Simulation summary

## amorphous SiO₂ with a surface Si-CH₃ density of 4.1 nm⁻², surface C atom (bonded to 3 H, and to C of the adsorbate; 1.4 Å above the adsorbate-free surface's top heavy atom) beside reacted acetone (turned into C4H9O (with CH3 from the slab, on Si)), coverage 0.69 × 10¹⁴ cm⁻²
r2SCAN+rVV10 results
remark: one small patch, and a learned potential made the glass; other products may be lower
C-H bond distance: 1.09 Å
C–C_ads bond length: 1.52 Å

## bare Ru(0001), C atom (bonded to H and 2 C, and to Ru of the surface) of intact adsorbed acetylacetone (enol), coverage 0.99 per nm²
r2SCAN+rVV10 results
C-H bond distance: 1.08 Å
minimum bond distance r_min(C–C): 1.43 Å
upper end of the C–C bond-length range: 1.44 Å
length of the C-Ru bond to the substrate: 2.18 Å
height z (z = 0 at the top heavy atom of the adsorbate-free surface): 2.3 Å

## Si(100)-(2×1) with one NH₂ and one H coadsorbed on each dimer in a non-alternating arrangement along the row, C atom (in C3H9Si; bonded to 3 H and Si; one of 3 alike) of the adsorbed product of the step N-H* + SiMe3(NMe2) → N-SiMe3* + HNMe2, coverage 0.85 × 10¹⁴ cm⁻²
r2SCAN+rVV10 results
remark: the product may have lower forms
C-H bond distance: 1.09 Å
C-Si bond distance: 1.87 Å
height z (z = 0 at the top heavy atom of the adsorbate-free surface): 2.8 Å

## amorphous Al2O3 with 7.2 OH per nm², C atom (bonded to 3 H and Si; C-Si 1.88 Å; one of 2 alike) of intact adsorbed trimethyl(pyrrolidino)silane, coverage 0.90 per nm²
r2SCAN+rVV10 results
remark: one small patch, and a learned potential made the glass; the surface is metastable, as it has a lower form; a bond of the surface opens
C-H bond distance: 1.09 Å
height z (z = 0 at the top heavy atom of the adsorbate-free surface): 2.9 Å